Computed values

| Compound | System | Theory | Remark | Result |
|---|---|---|---|---|
| reaction Ir(cod)(Cp)* + H* → Ir(cod)* + CpH* on Ir(100) | cod: 1,5-cyclooctadiene | optB88-vdW//rev-vdW-DF2 | this method puts whole depositions too far uphill | surface reaction energy ΔE, each adsorbate in its own cell -3.31 eV |
| reaction Ru(CH3)Cp(CO)2* → Ru(cyclo[CCHCHCHCH])(CH3)(CO)2* + H* on Ru(0001) precovered with 10.1 O per nm² | supercell area of 1.59 nm² | harmonic transition-state theory on r2SCAN+rVV10//rev-vdW-DF2 | the same calculation in rev-vdW-DF2 missed its lab check on clean surfaces' barriers; may be too fast, as any rise to the separated fragments isn't counted | log10 of the rate constant of the forward reaction in s⁻¹ at 200 °C -1.0; log10 of the rate constant of the forward reaction in s⁻¹ at 300 °C 1.9; log10 of the rate constant of the forward reaction in s⁻¹ at 400 °C 3.9 |